When monoclinic HfUNa₂N₄ in P2/m is calculated with DFT-r2SCAN, the number of electrons in occupied 2p states per N atom is 4.0 and the N 2p-band center vs. VBM (occupied states) is -2.28 eV. We ran DFT-r2SCAN on tetragonal Sn₂Ba in I4₁/amd and found that its closest Sn–Sn contact distance is 2.80 Å and its Ba–Sn nearest-neighbor distance is 3.75 Å.